Simulation summary

ionizing electron–CF₃NO collision producing CF₃ + NO⁺ + 2e in the gas phase, parent molecule: trifluoronitrosomethane / B2GP-PLYP-D3(BJ)//ωB97X-D3(BJ) (remark: this method's mean absolute error is over its lab check's limit) / thermodynamic threshold (T = 0 K) 10.85 eV
the gas-phase ion-pair formation e⁻ + isoprene → CH2CHCCH2⁺ + CH3⁻ + e⁻, parent molecule: 2-methyl-1,3-butadiene / ωB97M-V//ωB97X-D3(BJ) (remark: not checked against measurements) / thermodynamic threshold (T = 0 K) 11.17 eV
gas-phase dissociative electron attachment e⁻ + WOCl4(SMe2) → WCl4(SMe2) + O⁻ / B2GP-PLYP-D3(BJ)//ωB97X-D3(BJ) (remark: not checked against measurements) / thermodynamic threshold (T = 0 K) 4.65 eV
dissociative electron capture by gaseous HfH₂Cl to give HfHCl + H⁻ / B2GP-PLYP-D3(BJ)//ωB97X-D3(BJ) (remark: not checked against measurements) / thermodynamic threshold (T = 0 K) 2.62 eV
dissociative electron capture by gaseous GeHF to give GeF + H⁻ / B2GP-PLYP-D3(BJ)//ωB97X-D3(BJ) (remark: not checked against measurements) / thermodynamic threshold (T = 0 K) 2.23 eV
ionizing electron–RuH(CO)₄ collision producing RuH(CO)₃ + CO⁺ + 2e in the gas phase / B2GP-PLYP-D3(BJ)//ωB97X-D3(BJ) (remark: not checked against measurements) / thermodynamic threshold (T = 0 K) 15.64 eV
the gas-phase dissociative electron attachment e⁻ + CuH(vtms) → CuH⁻ + SiMe3(vinyl), vtms: vinyltrimethylsilane / B2GP-PLYP-D3(BJ)//ωB97X-D3(BJ) (remark: not checked against measurements) / thermodynamic threshold (T = 0 K) 1.01 eV
gas-phase dissociative electron attachment e⁻ + AlCl(OSiMe3) → AlCl + OSiMe3⁻ / ωB97M-V//ωB97X-D3(BJ) (remark: not checked against measurements) / thermodynamic threshold (T = 0 K) 0.58 eV
gas-phase reaction e + RuH(CO)₃ → Ru(CO)₃ + H⁺ + 2e / ωB97M-V//ωB97X-D3(BJ) (remark: not checked against measurements) / thermodynamic threshold (T = 0 K) 16.23 eV
the gas-phase dissociative electron attachment e⁻ + InCl2(NiPr2) → InCl(NiPr2)⁻ + Cl / ωB97M-V//ωB97X-D3(BJ) (remark: not checked against measurements) / thermodynamic threshold (T = 0 K) 1.31 eV
gas-phase dissociative electron attachment e⁻ + MoO2(acac) → MoO2 + acac⁻, acac: acetylacetonato / ωB97M-V//ωB97X-D3(BJ) (remark: not checked against measurements) / thermodynamic threshold (T = 0 K) 2.51 eV
gas-phase dissociative electron attachment e⁻ + SiMe2Et → SiMeEt⁻ + CH3 / ωB97M-V//ωB97X-D3(BJ) (remark: not checked against measurements) / thermodynamic threshold (T = 0 K) 2.19 eV
the gas-phase ion-pair formation e⁻ + ZrMe2 → ZrMe⁺ + CH3⁻ + e⁻ / CCSD(T)//ωB97X-D3(BJ) (remark: not checked against measurements; a ground state's spin is unsure) / thermodynamic threshold (T = 0 K) 9.07 eV
gas-phase negative ion formation via e⁻ + Si₂H₄ → Si₂H₃⁻ + H, parent molecule: disilene / B2GP-PLYP-D3(BJ)//ωB97X-D3(BJ) (remark: not checked against measurements) / thermodynamic threshold (T = 0 K) 1.22 eV
the gas-phase ion-pair formation e⁻ + TaCl(OH) → TaCl⁺ + OH⁻ + e⁻ / B2GP-PLYP-D3(BJ)//ωB97X-D3(BJ) (remark: not checked against measurements; a ground state's spin is unsure) / thermodynamic threshold (T = 0 K) 11.36 eV
gas-phase negative ion formation via e⁻ + TaI₄ → TaI₃⁻ + I / CCSD(T)//ωB97X-D3(BJ) (remark: not checked against measurements) / thermodynamic threshold (T = 0 K) 1.11 eV
gas-phase electron-impact dissociative ionization e + SiH₂Cl → SiH₂⁺ + Cl + 2e / ωB97M-V//ωB97X-D3(BJ) (remark: not checked against measurements) / thermodynamic threshold (T = 0 K) 12.65 eV
gas-phase dissociative electron attachment e⁻ + GeMe(OH)2 → GeMe(OH)⁻ + OH / CCSD(T)//ωB97X-D3(BJ) (remark: not checked against measurements) / thermodynamic threshold (T = 0 K) 2.47 eV
gas-phase reaction e + AlF(OH) → Al(OH) + F⁺ + 2e / r²SCAN-D4//ωB97X-D3(BJ) (remark: not checked against measurements) / thermodynamic threshold (T = 0 K) 22.41 eV
the gas-phase ion-pair formation e⁻ + W(CO)5(NCMe) → W(CO)5⁻ + MeCN⁺ + e⁻, NCMe: acetonitrile / ωB97M-V//ωB97X-D3(BJ) (remark: not checked against measurements) / thermodynamic threshold (T = 0 K) 11.25 eV
ionizing electron–CO(OH)₂ collision producing HOCO + OH⁺ + 2e in the gas phase, parent molecule: carbonic acid / PBE0-D3(BJ)//ωB97X-D3(BJ) / thermodynamic threshold (T = 0 K) 17.70 eV
the gas-phase dissociative electron attachment e⁻ + MoH(CO) → MoH⁻ + CO / CCSD(T)//ωB97X-D3(BJ) (remark: not checked against measurements; a ground state's spin is unsure; spin-contaminated) / thermodynamic threshold (T = 0 K) 0.27 eV
gas-phase dissociative ionization e⁻ + furan → C4H3O⁺ (SMILES [c]1ccoc1) + H + 2 e⁻ / ωB97M-V//ωB97X-D3(BJ) / thermodynamic threshold (T = 0 K) 14.03 eV
gas-phase dissociative ionization e⁻ + LaCl2(NMe2) → LaCl2 + NMe2⁺ + 2 e⁻ / ωB97M-V//ωB97X-D3(BJ) (remark: not checked against measurements; a ground state's spin is unsure; the ion is taken intact, though it has a lower isomer) / thermodynamic threshold (T = 0 K) 12.60 eV
gas-phase ion-pair formation e⁻ + BCl2(NMe2) → BCl(NMe2)⁺ + Cl⁻ + e⁻ / B2GP-PLYP-D3(BJ)//ωB97X-D3(BJ) (remark: not checked against measurements) / thermodynamic threshold (T = 0 K) 7.92 eV
the gas-phase ion-pair formation e⁻ + BO(OH) → BO⁻ + OH⁺ + e⁻ / CCSD(T)//ωB97X-D3(BJ) (remark: not checked against measurements) / thermodynamic threshold (T = 0 K) 16.45 eV
the gas-phase dissociative electron attachment e⁻ + RuF3(NH2) → RuF3⁻ + NH2 / r²SCAN-D4//ωB97X-D3(BJ) (remark: not checked against measurements; a ground state's spin is unsure) / thermodynamic threshold (T = 0 K) 0.08 eV
F⁻ formation from gaseous AlF(NH₂) by electron-induced ion-pair dissociation, leaving Al(NH₂)⁺ / B2GP-PLYP-D3(BJ)//ωB97X-D3(BJ) (remark: not checked against measurements) / thermodynamic threshold (T = 0 K) 9.93 eV
dissociative electron capture by ReO(OH) in the gas phase giving ReO + OH⁻ / r²SCAN-D4//ωB97X-D3(BJ) (remark: not checked against measurements; a ground state's spin is unsure; lacks the spin-orbit correction) / thermodynamic threshold (T = 0 K) 3.57 eV
F⁻ formation from gaseous HOF by electron-induced ion-pair dissociation, leaving OH⁺ / ωB97M-V//ωB97X-D3(BJ) (remark: not checked against measurements) / thermodynamic threshold (T = 0 K) 11.68 eV
the gas-phase dissociative electron attachment e⁻ + MoCp2(NH2) → MoCp(NH2) + Cp⁻ / PBE0-D3(BJ)//ωB97X-D3(BJ) (remark: not checked against measurements) / thermodynamic threshold (T = 0 K) 1.66 eV
the gas-phase dissociative electron attachment e⁻ + FeBr(CO)2 → Fe(CO)2⁻ + Br / r²SCAN-D4//ωB97X-D3(BJ) (remark: not checked against measurements; a ground state's spin is unsure) / thermodynamic threshold (T = 0 K) 2.61 eV